First-principles data

r2SCAN meta-GGA predicts that SrCaZnSi3 (space group Fmmm) has an elastic constant (C11) of 160 GPa, an elastic constant (C12) of 23.2 GPa, an elastic constant (C13) of 48.7 GPa, an elastic constant (C22) of 91.2 GPa, an elastic constant (C23) of 27.0 GPa and an elastic constant (C33) of 162 GPa.
r2SCAN+rVV10 gives Y3ScTe6 (space group R-3) a field gradient Vzz (Y) of -4.26 ×10²¹ V/m² and a field gradient's asymmetry (Y) of 0.47.
r2SCAN meta-GGA gives CrMnAl24 (space group C2/m) an elastic constant (C46) of 0.1 GPa.
r2SCAN+rVV10 predicts that BaYPdSe3 (space group P2_1/m) has a reflectance (450 nm) of 27 %, a reflectance (550 nm) of 23 %, a reflectance (633 nm) of 25 % and a reflectance (650 nm) of 24 %.